DFT results

Within scalar-relativistic PBE0, the isolated neutral Fe–Ge diatomic system (lowest electronic state found, classical scattering by the repulsive part of the potential, by centre-of-mass energy) (remark: not checked against measurements) is found to have a diffusion cross section at 100 eV of 3.60 Å², a diffusion cross section at 300 eV of 2.25 Å², a diffusion cross section at 1000 eV of 1.17 Å² and a diffusion cross section at 3000 eV of 0.594 Å².
the isolated neutral Se–Cs diatomic system (lowest electronic state found, classical scattering by the repulsive part of the potential, by centre-of-mass energy) was studied in scalar-relativistic MP2 (remark: not checked against measurements), where its diffusion cross section at 100 eV equals 5.44 Å² and its diffusion cross section at 300 eV equals 3.32 Å².